First-principles data

At the hybrid DFT (HSE06) level, lanthanum fluoride selenide (11$\bar{2}$0) (P6$_3$/mmc, No. 194) (thickness t = 4.2 Å) shows an ionization energy of 6.46 eV.
At the hybrid DFT (HSE06) level, Ni$_5$O$_8$ (100) (C2/m, No. 12) (thickness t = 13.5 Å) (remark: not the ground state) shows a mean nearest-neighbour (NN) spacing of 1.842 angstrom, a geometric slab thickness excluding atomic radii of 12.34 angstrom and a smallest interatomic separation of 1.818 angstrom.
According to BEEF-vdW, a neutral Ir vacancy (next to 5 Ir and 7 Rh) in Ir2Rh3 (P-1) (30-atom cell) has a density of states within about 0.4 eV of the Fermi energy of 1.228 states/eV per atom.
According to DFT (PBEsol), a (010)-oriented slab of NiYb (roughly 10 Å in thickness, outermost Ni sites occupied by Pt) has a work function of 3.57 eV.
According to r2SCAN+SOC, a Cu-for-Sn substitution in SnGe$_3$Se$_3$Te (R3m, No. 160) (1/4 substitution) (remark: doubtful: it includes the strain energy of another functional's geometry) has a ΔE$_{sub}$ of 0.36 eV.
According to DFT (r2SCAN), Y$_4$SnTe$_4$ (010) (C2/m, No. 12) (thickness t = 6.4 Å) has a density of states within about 0.2 eV of the Fermi energy of 0.517 states/eV per atom.
According to PET-OMat-S (machine-learned potential), Co$_5$PdHfGe$_4$ (Amm2, No. 38) has an incompressibility of 167 GPa.
According to TM, a P-for-As substitution in Sc$_4$AsSe$_3$ (I4/mmm, No. 139) (1/4 substitution) has a density of states within about 0.4 eV of the Fermi energy of 0.489 states/eV per atom.
According to DFT (PBEsol), the (10-10) surface of Y2Pt4InAl (P-3m1) (7.7 Å film) has a work function of 3.93 eV.
At the DFT (PBEsol) level, LaIr$_2$GeSi (100) (I4mm, No. 107) (thickness t = 16.5 Å) shows a work function of 4.23 eV.
At the WC level, Ag5Al2 (P-1) shows a density of states within about 0.4 eV of the Fermi energy of 0.276 states/eV per atom.
According to DFT (r2SCAN), a Nb-for-Cu substitution in copper(I) tetracyanoborate (P$\bar{4}$3m, No. 215) (1/4 substitution) (remark: doubtful: two programs disagree under PBEsol) has a ΔE$_{sub}$ of 1.22 eV.